free-standing HfO2 slab (parent phase: monoclinic P21/c, orientation: (001), cation layers: 6), with 1 × (O replaced by 2 Cl) on each face per 26 Å² cell
functional: r2SCAN+rVV10
remark: not checked against measurements
average bond length of surface Cl bonded to 1 cation: 2.37 Å
average Bader charge q(Cl) at surface sites with 1 nearest-neighbour cation: -0.63 e
average metal–chlorine bond distance for surface Cl bonded to 2 cations: 2.62 Å
mean Bader charge of 2-coordinate chlorine at the surface: -0.66 e
average metal–oxygen bond distance for surface O bonded to 3 cations: 2.10 Å
mean Bader charge of 3-coordinate oxygen at the surface: -1.27 e

a free-standing (100) film of 6 cation layers cut from monoclinic (P21/c) ZrO2, with 2 HCl taken up on each face per 28 Å² cell
functional: r2SCAN+rVV10
remark: not checked against measurements
average bond length of surface Cl bonded to 1 cation: 2.41 Å
average Bader charge q(Cl) at surface sites with 1 nearest-neighbour cation: -0.63 e
average metal–oxygen bond distance for surface O bonded to 4 cations: 2.19 Å
mean Bader charge of 4-coordinate oxygen at the surface: -1.35 e
average M–OH bond length for surface OH coordinated to 2 cations: 2.16 Å
⟨q_Bader⟩ of μ_2-OH at the surface: -0.67 e

unsupported (100) thin film of β-phase (C2/m) Ga2O3 with a thickness of 6 cation layers, indexed on a 12.2 × 3.0 × 5.8 Å cell, 2×1 cell, with 2 HCl taken up on each face per 35 Å² cell
functional: r2SCAN+rVV10
remark: not checked against measurements
average bond length of surface Cl bonded to 1 cation: 2.33 Å
average Bader charge q(Cl) at surface sites with 1 nearest-neighbour cation: -0.66 e
average metal–chlorine bond distance for surface Cl bonded to 3 cations: 2.53 Å
mean Bader charge of 3-coordinate chlorine at the surface: -0.60 e
average metal–oxygen bond distance for surface O bonded to 3 cations: 1.88 Å
mean Bader charge of 3-coordinate oxygen at the surface: -1.28 e

freestanding MgO thin film with (100) surfaces and 8 cation layers derived from the Fm-3m rocksalt structure, 2×2 cell, with 2 HCl taken up on each face per 35 Å² cell
functional: r2SCAN+rVV10
remark: not checked against measurements; sensitive to the arrangement of H
mean bond length of Cl bound to 1 cation (at the face with the higher vacuum level): 2.35 Å
mean Bader charge of Cl bound to 1 cation (at the face with the higher vacuum level): -0.75 e
mean bond distance from O to its 5 nearest-neighbor cations at the surface where the vacuum level is higher: 2.02 Å
mean Bader charge q_B of oxygen with 5 cation neighbours at the face where the vacuum level is higher: -1.65 e
mean bond distance of OH bridging 5 cations on the side with the higher vacuum level: 2.17 Å
mean q_Bader of OH bound to 5 cations (face with higher E_vac): -0.96 e

free-standing Hf0.5Zr0.5O2 slab (parent phase: monoclinic P21/c, orientation: (-111), cation layers: 5), Hf and Zr in alternate planes, with 3 HCl taken up on each face per 44 Å² cell
functional: r2SCAN+rVV10
remark: not checked against measurements
average bond length of surface Cl bonded to 1 cation: 2.55 Å
average Bader charge q(Cl) at surface sites with 1 nearest-neighbour cation: -0.67 e
average metal–chlorine bond distance for surface Cl bonded to 2 cations: 2.56 Å
mean Bader charge of 2-coordinate chlorine at the surface: -0.65 e
average metal–oxygen bond distance for surface O bonded to 3 cations: 2.07 Å
mean Bader charge of 3-coordinate oxygen at the surface: -1.29 e

unsupported (11-20) slab of corundum-type α-Al2O3 (space group R-3c) containing 6 cation layers, indexed on a 4.8 × 4.8 × 13.0 Å cell, with 2 HCl taken up on each face per 36 Å² cell
functional: r2SCAN+rVV10
remark: not checked against measurements
average bond length of surface Cl bonded to 1 cation: 2.22 Å
average Bader charge q(Cl) at surface sites with 1 nearest-neighbour cation: -0.79 e
average metal–chlorine bond distance for surface Cl bonded to 2 cations: 2.40 Å
mean Bader charge of 2-coordinate chlorine at the surface: -0.82 e
average metal–oxygen bond distance for surface O bonded to 3 cations: 1.80 Å
mean Bader charge of 3-coordinate oxygen at the surface: -1.64 e

isolated slab of 4 cation layers cleaved from bulk rutile TiO2 (P42/mnm) along the (110) plane, 2×1 cell, with 2 HCl taken up on each face per 38 Å² cell
functional: r2SCAN+rVV10
remark: not checked against measurements
average bond length of surface Cl bonded to 1 cation: 2.39 Å
average Bader charge q(Cl) at surface sites with 1 nearest-neighbour cation: -0.63 e
average metal–chlorine bond distance for surface Cl bonded to 2 cations: 2.43 Å
mean Bader charge of 2-coordinate chlorine at the surface: -0.60 e
average metal–oxygen bond distance for surface O bonded to 2 cations: 1.80 Å
mean Bader charge of 2-coordinate oxygen at the surface: -0.98 e